| Crystal | Symmetry | Case | lab value | Functional | Surface formation energy [J m-2] |
|---|---|---|---|---|---|
| SnLaO | P4/nmm | (102) surface | - | r2SCAN | 0.7 |
| Rb2Ge2S5 | C2/c | (010) surface | - | r2SCAN | 0.1 |
| LaMg3Ga2 | C2/m | (201) surface | - | r2SCAN | 0.9 |
| ZnMg3S4 | P-43m | (211) surface | - | r2SCAN | 0.9 |
| MgSc2S4 | Fd-3m | (311) surface | - | r2SCAN | 0.8 |
| ThBa2S4 | Pbam | (010) surface | - | r2SCAN+rVV10 | 0.7 |
| Bi2MgSnO6 | R3 | (01-12) surface | - | r2SCAN+rVV10 | 0.9 |
| SrCd2In | Amm2 | (113) surface | - | r2SCAN | 0.7 |
| tau4-Al3FeSi2 | Pbcn | (100) surface, spin polarization neglected | - | r2SCAN | 1.4 |
| Cu8As | I4/mmm | (301) surface | - | r2SCAN | 1.2 |
| Sr3Pd2As3 | Cmcm | (010) surface | - | r2SCAN | 0.6 |
| Fe2NdGe2 | I4/mmm | (103) surface | - | r2SCAN | 1.2 |
| In3AsSe3 | Cm | (511) surface | - | r2SCAN+rVV10 | 0.6 |
| sapphire (Al2O3) | - | (01-12) surface | Al2O3 (R-3c): mean surface energy 1 J/m² (from equilibrium with liquid nickel, sessile drop) | r2SCAN | 1.9 |
| Mg6Pd | Cmcm | (100) surface | - | r2SCAN | 0.9 |
| Ba(O2)2 | C2/c | (11-1) surface | - | r2SCAN+rVV10 | 0.5 |